Simulation summary

According to rev-vdW-DF2, ordered Ge0.5Si2.5N4 [Pm] has a mean electron effective mass of 0.46 electron masses. At the r²SCAN level, AlGaInP3 [Cm] (remark: doubtful) shows a mean electron effective mass of 0.36 electron masses. At the optB86b-vdW level, GeBiSb3S7 [P3m1] shows a mean electron effective mass of 0.22 electron masses. According to PBEsol, vacancy-ordered double perovskite cesium tellurium chloride [Fm-3m] (biaxial ε∥ = +1%, (001) plane) has a mean electron effective mass of 0.63 electron masses. According to PBE, Na3CuBr4 [P-43m] has a mean electron effective mass of 0.35 electron masses. At the GLLB-SC level, Al3Y2Sc3N8 [Cm] shows a mean electron effective mass of 0.56 electron masses. According to LDA, ZnHg2Te3 [C2] (biaxial ε∥ = +1%, (001) plane) (remark: doubtful) has a mean electron effective mass of 0.23 electron masses. According to PBEsol, GaAlO3 [Cm] (+1% biaxial strain in the (001) plane) has a mean electron effective mass of 0.31 electron masses. At the GFN1-xTB (tight binding) level, Mo2W2Se7Te [Pm] (biaxial ε∥ = -1.5%, (100) plane) (remark: doubtful: it relaxed to a cell whose proportions differ from the given one's by over 8%) shows a mean electron effective mass of 0.69 electron masses. According to r²SCAN, cubic barium zirconate (biaxial ε∥ = -3%, (001) plane) has a mean electron effective mass of 0.50 electron masses. According to PBEsol, GeSi2O6 [C222] has a mean electron effective mass of 0.54 electron masses. At the PBE level, La2GeSiO7 [Cm] shows a mean electron effective mass of 0.56 electron masses. According to PBEsol+D3(BJ), CuLiCl2 [P4/mmm] (remark: doubtful) has a mean electron effective mass of 0.29 electron masses. At the r²SCAN level, ScGaIn2N4 [Pm] shows a mean electron effective mass of 0.19 electron masses. At the LAK level, Hf2Mg3O7 [Cmc21] shows a mean electron effective mass of 0.46 electron masses. According to LDA, CsLuS2 [R-3m] has a mean electron effective mass of 0.45 electron masses. According to optB88-vdW, KPb2O6I [Fm-3m] has a mean electron effective mass of 0.40 electron masses. According to GLLB-SC, ordered Ge0.5Si0.5O2 [Cmmm] (+3% uniaxial deformation along [100]) has a mean electron effective mass of 0.39 electron masses. According to r²SCAN, Mg2TiSiO6 [R3] (-0.8% biaxial strain in the (10-10) plane) has a mean electron effective mass of 2.47 electron masses. According to PBEsol, K4HF3 [P4/mmm] has a mean electron effective mass of 0.64 electron masses. According to PBEsol, TiCa2SiO6 [P4/mmm] (-0.5% uniaxial deformation along [110]) (remark: doubtful) has a mean electron effective mass of 0.53 electron masses. At the r2SCAN+rVV10 level, ordered W0.25Mo0.75S2 [Pmm2] (remark: doubtful) shows a mean electron effective mass of 0.70 electron masses. According to PBEsol, GeTi3O8 [P312] has a mean electron effective mass of 1.48 electron masses. According to PBEsol, monoclinic GaInO3 [C2/m] (biaxial ε∥ = +1.5%, (001) plane) has a mean electron effective mass of 0.20 electron masses. According to optB88-vdW, SrH2 [Pnma] (on the lattice of BaH2) has a mean electron effective mass of 0.67 electron masses. According to AM05+U, Ba2SrTi3O9 [Cmmm] (at 20 GPa) has a mean electron effective mass of 0.55 electron masses. According to PBE, ordered Ga0.8Al0.2N [I-4] has a mean electron effective mass of 0.20 electron masses. According to GLLB-SC, PtMgSr3O6 [R-3c] (remark: doubtful) has a mean electron effective mass of 6.43 electron masses. At the rev-vdW-DF2 level, ordered GeS0.5Se0.5 [Pmn21] (biaxial ε∥ = -1.6%, (010) plane) shows a mean electron effective mass of 0.28 electron masses. According to r²SCAN, ordered Mg0.2Zn0.8O [R3m] (at 20 GPa) has a mean electron effective mass of 0.25 electron masses. According to LDA, h-BN [P63/mmc] (+2% biaxial strain in the (0001) plane, other dimensions held) has a mean electron effective mass of 0.50 electron masses. According to PBE+D3, ordered AlP0.5As0.5 [R3m] has a mean electron effective mass of 0.32 electron masses.